Simulation summary

With r²SCAN+D3(BJ), we obtain for a Ta-on-Ti substitution in titanium tin selenide TiSnSe4 (No. 164) (1 in 6) a lattice parameter along the a axis of 3.691 angstrom, a lattice parameter c of 24.62 angstrom, an avg. dopant–NN distance (6 neighbors) of 2.602 angstrom and a change in average atomic volume of 0.048 %.
Calculations on Y5Ni2Bi intermetallic (No. 69) with DFT-r2SCAN yield an electronic density of states near the Fermi level (within about 0.4 eV) of 0.939 states/eV per atom.
With r²SCAN+rVV10, we obtain for a (100)-oriented surface of thallium lead bromide TlPbBr3 (No. 63) (8.7 Å film) an electron affinity (EA) of 2.99 eV.
With DFT-PBEsol, we obtain for a (100)-oriented surface of Fe3Pt2Ni intermetallic (No. 12) (6.4 Å film) an avg. NN distance rNN of 2.523 angstrom, a separation of the film's two opposite outermost atomic planes of 4.152 angstrom and a separation of the closest pair of atoms of 2.499 angstrom.
Calculations on a neutral Y vacancy in yttrium indium nitride YIn3N4 (No. 221) (32-atom cell, from the pure elements) with DFT-PBEsol yield a formation enthalpy of 9.61 eV.
With DFT-r2SCAN, we obtain for MnRh6Cd5 intermetallic (No. 65) a cell volume per atom of 16.1 Å^3/atom.
Calculations on a Sn-on-Sc substitution (4-fold site) in ordered Sc1.5Al1.5NO3 (No. 12) (1 in 6) with AM05 (remark: doubtful) yield a M_tot per cell of 0.120 Bohr magnetons and a largest local magnetic moment (spin contribution) of 0.032 Bohr magnetons.
Calculations on an I-on-Te substitution (site 2 of 4) in ordered W0.5Mo0.5SeTe (No. 156) (1 in 12) with rev-vdW-DF2 (remark: doubtful) yield a M_tot per cell of 0.223 Bohr magnetons and a largest local magnetic moment (spin contribution) of 0.047 Bohr magnetons.